Computed values

Within r2SCAN+rVV10, a-SiO1.634N0.244 (remark: a learned potential made the glass) is found to have a harmonic cV at 100 K of 0.240 J/g·K, a harmonic cV at 150 K of 0.391 J/g·K, a harmonic cV at 200 K of 0.521 J/g·K, a harmonic cV at 250 K of 0.631 J/g·K, a harmonic cV at 300 K of 0.725 J/g·K and a harmonic cV at 400 K of 0.869 J/g·K.
Within r2SCAN+rVV10, amorphous Ti68Zr32 oxide (remark: a learned potential made the glass) is found to have a harmonic cV at 100 K of 0.210 J/g·K, a harmonic cV at 150 K of 0.343 J/g·K, a harmonic cV at 200 K of 0.448 J/g·K, a harmonic cV at 250 K of 0.527 J/g·K, a harmonic cV at 300 K of 0.586 J/g·K and a harmonic cV at 400 K of 0.661 J/g·K.
Within r2SCAN meta-GGA, amorphous W76Si24 (remark: a learned potential made the glass) is found to have a harmonic cV at 100 K of 0.104 J/g·K, a harmonic cV at 150 K of 0.130 J/g·K, a harmonic cV at 200 K of 0.144 J/g·K, a harmonic cV at 250 K of 0.152 J/g·K, a harmonic cV at 300 K of 0.157 J/g·K and a harmonic cV at 400 K of 0.162 J/g·K.
amorphous Si78Zr22 oxynitride with 21% N was studied in r2SCAN+rVV10 (remark: a learned potential made the glass), where its harmonic cV at 100 K equals 0.210 J/g·K, its harmonic cV at 150 K equals 0.339 J/g·K, its harmonic cV at 200 K equals 0.449 J/g·K, its harmonic cV at 250 K equals 0.540 J/g·K, its harmonic cV at 300 K equals 0.615 J/g·K and its harmonic cV at 400 K equals 0.728 J/g·K.